{"formula": "lithium- and titanium-codoped wurtzite AlN, with 4.17% and 8.33% of cation sites occupied, respectively", "case": "0 GPa, Al42Ti4Li2N48 quasirandom supercell, single configuration", "xc": "hybrid DFT (HSE06)", "remark": "the same calculation in r2SCAN+rVV10 missed its lab check", "electromechanical coupling factor kt² [%]": 8.3}
{"formula": "Ta(NMe2)5 adsorbed on α-cristobalite SiO2(101) with 2.4 OSiMe3 and 2.4 OH per nm²", "case": "coverage 0.61 per nm², intact", "xc": "rev-vdW-DF2//r2SCAN+rVV10", "remark": "not checked against measurements; one of several forms of this termination", "binding energy to the surface (negative if bound) [eV]": -0.58}
{"formula": "vanadium(III) nitride (VN)", "sg": "P-6m2", "case": "Al diffusing by the vacancy mechanism, on the V sublattice, in a pair with one V vacancy", "xc": "PBEsol on r2SCAN geometries", "remark": "not checked against measurements; a structure wasn't relaxed in its final electronic state; activation energies built on it missed their lab check", "in-plane migration barrier, (001) plane [eV]": 2.74, "upper bound on the migration barrier for three-dimensional diffusion [eV]": 3.20, "highest saddle-point energy for solute jumps, relative to the most stable solute–vacancy pair [eV]": 1.35}
{"formula": "substitution of Si by Ni at the coincidence interface formed by the Si-terminated (111) surface of NiSi2 and the Ta-terminated (0001) surface of WC-type TaN", "case": "substituting on the most compressed Si site, one antisite atom per 0.88 nm², matched at 7:12 surface cells, rotated by 10.9°, TaN strained by -1% and -1%", "xc": "DFT (r2SCAN)", "remark": "not checked against measurements; an idealized interface, with no sites tried inside the TaN; the antisite atom relaxes over 1 Å off that site", "E_seg relative to a substitutional site in bulk NiSi2 (negative if bound) [eV]": 0.46}
{"formula": "aqueous cleavage of the Si-O bond of Si(OPO(OH)2)(OSiH3)2-OSiH3 (a cluster model of SiO2) by F⁻", "case": "microsolvated by 3 extra waters, 1 mol/L etchant, associative route", "xc": "LC-ωPBE-D3(BJ)/SMD//B3LYP-D4", "remark": "this method missed its lab check; the change with temperature is unreliable", "log10 of the reaction rate per bond in 1/s from the Eyring equation at 80 °C with 1 M etchant": 8.6}
{"formula": "molybdenum mononitride (MoN)", "sg": "Pnma", "case": "H in an interstitial position, alternative low-energy site, H coordinated by 1 N, 1.08 Å from the nearest ideal N position", "xc": "DFT (r2SCAN)", "Bader charge on H [e]": 0.37, "H Bader volume [Å3]": 1.5}
{"formula": "C on Si's site near the interface of nitrided SiO2 on 4H-SiC(11-20)", "case": "2.3 Å into the 4H-SiC from interface 2, at a site bonded to 3 C + 1 N", "xc": "DFT (r2SCAN)", "remark": "one site in one model; the same calculation in HSE06 missed its lab check", "U_eff = E(q+1) + E(q−1) − 2E(q) at q = 0 [eV]": 3.21, "U_eff = E(q+1) + E(q−1) − 2E(q) at q = -1 [eV]": 0.29}
{"formula": "wurtzite aluminium nitride", "case": "Cr-for-Al substitution, isotropic average, +1 charge state, 2 unpaired spins, electron-phonon scattering not included", "xc": "PBEsol (partly with r2SCAN force constants) + T-matrix and Boltzmann transport", "remark": "the same calculation in r2SCAN missed its lab check on dopants that give free carriers; the defect's scattering is probably a little low; leaves out scattering by the defect's spin or reorientation", "κph (T = 300 K, n_def = 1 × 10¹⁷ cm⁻³) [W/mK]": 312, "lattice thermal conductivity at room temperature for a defect concentration of 1 × 10¹⁸ cm⁻³ [W/mK]": 309, "lattice thermal conductivity at room temperature for a defect concentration of 1 × 10¹⁹ cm⁻³ [W/mK]": 285, "lattice thermal conductivity κL (300 K, 1e20 defects/cm³) [W/mK]": 189, "κL at room temperature with 1 × 10²¹ defects/cm³ [W/mK]": 77.7}
{"formula": "substitutional Br at a site 4.5 Å below the Pd(111) surface", "xc": "rev-vdW-DF2", "remark": "this method missed its lab check on pure metals", "formation energy of substitutional Br on the Pd site relative to HBr(g) − 1/2 H2(g) and Pd(s) [eV]": 1.41}
{"formula": "gas-phase fragmentation of precursor ion PtBr(CO)⁺ to product ion PtBr⁺ and neutral CO", "xc": "ωB97M-V//ωB97X-D3(BJ)", "remark": "not checked against measurements", "dissociation energy (T = 0 K) [eV]": 2.03}
{"formula": "fcc Cu asymmetric Σ75 grain boundary (3 -4 0)/(2 -11 10) (52.2°) with interstitial O", "case": "MLFF-screened site, rank 1 out of 96 counting from the most stable, areal solute concentration 1.04 atoms/nm²", "xc": "DFT (r2SCAN)", "remark": "may depend on the cell's size", "d_min(O-Cu) [angstrom]": 1.98, "q_Bader(O solute) [e]": -1.10, "volume of the O solute's Voronoi cell [Å3]": 9.8}
{"formula": "a-MoO3 surface (4.1 OH nm⁻²) representing the native oxide of molybdenum", "case": "reaction O-H* + MoCl5 → O-MoCl4* + HCl at a full inhibitor layer of aniline (bound by aniline + OH* → C6H6N* + H2O; 2.7 per nm²), 10 Pa gas pressure, 1.46 nm² cell", "xc": "transition-state theory on optB88-vdW//r2SCAN+rVV10", "remark": "not checked against measurements; a higher saddle may lie on the way; a structure isn't fully relaxed; from a constrained structure, not a true saddle; one patch of a glass that a learned potential made; with estimated vibrations", "log10 of the net rate per site in s⁻¹ at 250 °C, ignoring competing reactions": 4.1, "log10 of the net rate per site in s⁻¹ at 400 °C, ignoring competing reactions": 3.7, "log10 of the net rate per site in s⁻¹ at 550 °C, ignoring competing reactions": 3.1}
{"formula": "anatase titanium(IV) oxide", "case": "Ge-for-Ti substitution, charge +1, spin 1/2, about Cs symmetry, nucleus: Ge with 6 O at 1.83 to 1.97 Å, part of the defect, 1.97 Å from the atom with the most spin", "xc": "hybrid DFT (HSE06)", "remark": "the isotropic part lacks core polarization", "a_iso(⁷³Ge) [MHz]": 6.92, "⁷³Ge axial hyperfine parameter b (defined by A∥ = a + 2b) [MHz]": 0.24}
{"formula": "Al2NiSc", "sg": "Cmcm", "case": "(101) top surface, current along [10-1], single crystal with fully diffuse surfaces", "xc": "r2SCAN + a Boltzmann size-effect model", "remark": "not checked against measurements; its bulk resistivity comes from a calculation that missed its lab check", "thin-film resistivity at 295 K and 5 nm thickness [micro-ohm cm]": 46.8, "thin-film resistivity at 295 K and 10 nm thickness [micro-ohm cm]": 34.6, "thin-film resistivity at 295 K and 20 nm thickness [micro-ohm cm]": 27.8}
{"formula": "gas-phase dissociation AsH2(SMe) → AsH(SMe) + H", "xc": "ωB97M-V//ωB97X-D3(BJ)", "remark": "not checked against measurements", "BDE at 0 K [eV]": 2.84}
{"formula": "gas-phase reaction GeCl4 + NH3 → GeCl3(NH2) + HCl", "xc": "ωB97M-V//PBE0-D3(BJ)", "remark": "not checked against measurements", "ΔH(298 K) of reaction [kJ/mol]": 36.5, "reaction Gibbs free energy at 298 K and 1 bar [kJ/mol]": 31, "reaction Gibbs free energy at 500 K and 1 bar [kJ/mol]": 27, "reaction Gibbs free energy at 700 K and 1 bar [kJ/mol]": 22}
{"formula": "F-43m SiGe host with gallium incorporated at 3.12% of the silicon lattice positions (7.3×10²⁰ cm⁻³)", "case": "ordered-alloy model without spin-orbit coupling, periodic arrangement of neutral dopant atoms, undoped bulk r2SCAN cell dimensions", "xc": "HSE06 on r2SCAN geometries", "remark": "not checked against measurements", "Fermi energy measured down from the top of the valence band in the dopant-free host with as many holes and a uniform neutralizing background [eV]": 0.295}
{"formula": "a-In–Ga–Zn–O with cation ratio In:Ga:Zn = 1:2:1", "case": "O atom (bonded to 1 Ga and 2 Zn; 1.53 Å from the defect) at interstitial H (charge -1; as a hydroxyl; nearest metals Zn at 2.4 Å, Ga at 2.5 Å, Zn at 2.6 Å, Ga at 2.7 Å and Zn at 2.7 Å)", "xc": "LAK on r2SCAN geometries", "remark": "such values missed their lab check; a learned potential made the glass; it may ionize in a larger cell; metals trap two of the electrons, and in HSE06 such forms are almost never as stable as charge +1", "¹⁷O NMR quadrupolar coupling parameter C_Q [MHz]": 4.55}
{"formula": "t-ZrO2 (110) slab in vacuum (P42/nmc, 6 cation layers)", "case": "indexing cell 3.6 Å × 3.6 Å × 5.2 Å, H2O uptake of 4 per 26 Å² per side", "xc": "r2SCAN+rVV10", "remark": "not checked against measurements", "mean cation–OH bond distance for 2-fold coordinated OH at the surface [angstrom]": 2.22, "average Bader charge of surface OH bonded to 2 cations [e]": -0.69, "avg. Bader charge of surface H2O (no cation bonds) [e]": 0.00}
{"formula": "amorphous HfO2 film surface with an areal OH density of 6.7/nm²", "case": "reaction toluidine → toluidine* (which only swaps a proton with the surface; toluidine = p-toluidine), 10 Pa gas pressure, 1.19 nm² cell", "xc": "transition-state theory on optB88-vdW//r2SCAN+rVV10", "remark": "r2SCAN+rVV10 missed its lab check on sticking probabilities; one patch of a glass that a learned potential made; other bonds change too; the step only swaps a proton, and leaves the molecule whole", "log10(k_−1/s⁻¹) for the reverse step at 250 °C": 1.8}
{"formula": "AgO", "sg": "P42/mmc", "case": "r2SCAN structure", "xc": "PBEsol + Boltzmann transport with a constant mean free path", "remark": "the same calculation in r2SCAN missed its lab check", "ordinary low-field Hall coefficient RH for B ∥ a at 295 K (negative for electrons) [×10⁻¹⁰ m³/C]": -1.87, "ordinary Hall resistivity per unit field ρH/B at 295 K for weak B along c (negative for electron-like conduction) [×10⁻¹⁰ m³/C]": 1.05, "ordinary Hall coefficient R0 in the weak-field limit at 295 K, averaged over directions (negative for electron-like carriers) [×10⁻¹⁰ m³/C]": -0.897}
{"formula": "Sr4Ti3O10 in the Ruddlesden-Popper structure", "case": "stress-free, space group Cmce, the ideal Ruddlesden-Popper cell's axes a ≤ b", "xc": "DFT (PBEsol)", "remark": "the same calculation in r2SCAN+rVV10 missed its lab check; the soft mode is very sensitive to the pseudopotentials", "soft-mode wavenumber along a [1/cm]": 41, "frequency of the soft mode polarized along b [1/cm]": 41, "soft phonon frequency for polarization along c [1/cm]": 175, "fractional soft-mode contribution to ε_ion along a": 0.48, "soft-mode share of the b-axis lattice permittivity": 0.48, "relative contribution of the soft mode to the lattice dielectric constant along c": 0.32}
{"formula": "interstitial O at the asymmetric 40.5° grain boundary (5 -14 3)/(-5 -13 6) (Σ23) in bcc Mo", "case": "site ranked 73 of 86 from the most stable by a learned potential, 0.66 solute atoms per nm²", "xc": "DFT (PBEsol)", "remark": "not checked against measurements; it moved off that site as it relaxed", "segregation energy, E_seg = E(segregated) − E(most stable site in bulk Mo) [eV]": -1.08}
{"formula": "activated complex through which Rh(CH2CHCH2)3 and SiH2Cl2 exchange ligands in the gas phase to form Rh(CH2CHCH2)2Cl and SiH2ClCH2CHCH2", "case": "reaction path with 2S+1 = 1", "xc": "ωB97X-D3(BJ)", "absolute value of the imaginary frequency [1/cm]": 94, "Hirshfeld charge of the first reactant fragment [e]": 0.55}
{"formula": "CoSi2", "sg": "Fm-3m", "case": "Ga on Co's site", "xc": "DFT (r2SCAN)", "remark": "not checked against measurements", "formation energy relative to the most stable Ga site in the extreme Co-rich limit, where a native defect has zero formation energy [eV]": 1.03, "formation energy relative to the most stable Ga site in the extreme Si-rich limit, where a native defect has zero formation energy [eV]": 0.00, "relative formation energy of Ga (most stable site = 0) at chemical potentials midway between the two limits [eV]": 0.33}
{"formula": "amorphous In-Hf oxide (In:Hf = 5:1)", "xc": "hybrid DFT (HSE06)", "remark": "a learned potential made the glass; not checked against measurements; this method's gaps are too narrow, to judge by measurements on In-Ga-Zn oxides; larger cells give narrower gaps", "calculated Eg with tail states [eV]": 2.52}
{"formula": "Ni diffusion along the Σ7 (321)[-111] symmetric tilt grain boundary in bcc W", "xc": "RPBE", "remark": "the same calculation in r2SCAN missed its lab check", "E_segr vs the solute in its ground-state site in bulk W (<0 = bound) [eV]": -1.23}
{"formula": "PdTeI", "sg": "P42/mmc", "case": "r2SCAN structure", "xc": "LAK", "remark": "without dispersion, so weakly bound layers or chains may lie too far apart", "specific Sharvin conductance, (001) plane [×10¹⁵ S/m²]": 0.502, "specific Sharvin conductance, (100) plane [×10¹⁵ S/m²]": 0.0571, "specific Sharvin conductance, (110) plane [×10¹⁵ S/m²]": 0.0577, "specific Sharvin conductance, (101) plane [×10¹⁵ S/m²]": 0.416, "specific Sharvin conductance, (111) plane [×10¹⁵ S/m²]": 0.364}
{"formula": "α-Al2O3", "sg": "R-3c", "case": "interstitial As, with the pure elements as reservoirs", "xc": "hybrid DFT (HSE06)", "remark": "a lower state may be missing; not checked against measurements", "formation energy with the Fermi level at midgap [eV]": 9.93, "lowest-formation-energy charge state at midgap [e]": 3, "E_f(q = +3, EF = E_VBM) [eV]": -2.24, "E_f(q = +1, EF = E_VBM) [eV]": 6.29, "E_f(q = -1, EF = E_VBM) [eV]": 17.77}
{"formula": "reaction Ru(CH3C(CH2)C(CH2)CH2)(CO)3* → Ru(CO)3* + CH3C(CH2)C(CH2)CH2* on Ru/Si-terminated CsCl-type RuSi(110)", "xc": "harmonic transition-state theory on r2SCAN+rVV10//rev-vdW-DF2", "remark": "the same calculation in rev-vdW-DF2 missed its lab check on barriers", "decadic logarithm of the forward rate coefficient in s⁻¹ at 200 °C": 3.6, "decadic logarithm of the forward rate coefficient in s⁻¹ at 300 °C": 5.4, "decadic logarithm of the forward rate coefficient in s⁻¹ at 400 °C": 6.7, "common logarithm of the rate constant of the back reaction in s⁻¹ per site, at 300 °C and unit coverages": 4.4}
{"formula": "titanium(III) nitride (TiN)", "sg": "Fm-3m", "case": "free-standing wire, 0.59 nm across and running along [100],, 12 atoms per unit cell, composition Ti6N6, T = 300 K, transport along the wire axis", "xc": "PBEsol on rescaled r2SCAN geometries", "remark": "not checked against measurements", "ballistic electrical conductance for a chemical potential shift of -0.2 eV [G₀]": 4.21, "ballistic electrical conductance for a chemical potential shift of -0.1 eV [G₀]": 4.93, "ballistic electrical conductance for a chemical potential shift of +0.1 eV [G₀]": 4.56, "ballistic electrical conductance for a chemical potential shift of +0.2 eV [G₀]": 3.70}
{"formula": "Sn on W's site in free-standing monolayer 2H-WSe2", "xc": "hybrid DFT (HSE06)", "highest thermodynamically stable charge state [e]": 1, "q_min (stable charge states) [e]": -2}